Calculated properties

crystal; case; method; result
BuSH adsorbed on α-quartz SiO2(0001) with 9.7 geminal silanols per nm²; coverage 0.70 × 10¹⁴ cm⁻², molecular state; r2SCAN+rVV10; O-H(surf)···S hydrogen bond length (shortest, H···S) 2.13 Å
Zr(NMe2)4 adsorbed on β-Si3N4(0001) with 6.0 NH2 and 6.0 NH per nm²; coverage 0.67 × 10¹⁴ cm⁻², molecular state; r2SCAN+rVV10; "min. d(H···N), H-bond with surface N-H as the donor 2.29 Å; largest adsorption-induced change in Zr-N bond length 0.016 Å"
Ni(acac)2 adsorbed on hydroxylated α-Al2O3(0001), with 15.3 bridging OH per nm²; coverage 0.73 per nm², intact; r2SCAN+rVV10; "min. d(H···O), H-bond with surface O-H as the donor 2.01 Å; largest adsorption-induced change in Ni-O bond length 0.013 Å"